Computed values

Calculations on Br–H bond cleavage in adsorbed HBr on Mo(321), leaving Br* and H* with RPBE//rev-vdW-DF2 (remark: the saddle is mainly another motion than the bond's breaking) yield an energy barrier for the surface reaction from the adsorbed initial state of 0.08 eV and a transition-state energy referenced to the vapour-phase reactant of -0.04 eV.
Calculations on CO* → C* + O* on W(110) with optB88-vdW//rev-vdW-DF2 (remark: the same calculation in rev-vdW-DF2 missed its lab check) yield an energy barrier for the surface reaction from the adsorbed initial state of 0.63 eV and a transition-state energy referenced to the vapour-phase reactant of -1.31 eV.
Calculations on the reaction Mo(N(CH3)2)3(NH2)* → Mo(N(CH3)2)3(NH)* + H* on Mo/N-terminated β-Mo2N(001) with optB88-vdW//rev-vdW-DF2 (remark: the same calculation in rev-vdW-DF2 missed its lab check) yield an energy barrier for the surface reaction from the adsorbed initial state of 0.93 eV.
Calculations on C2H5* → CH3CH* + H* on the Ni/Si-terminated NiSi(010) surface (lattice parameters b < a < c) with optB88-vdW//rev-vdW-DF2 (remark: the same calculation in rev-vdW-DF2 missed its lab check) yield an energy barrier for the surface reaction from the adsorbed initial state of 1.30 eV.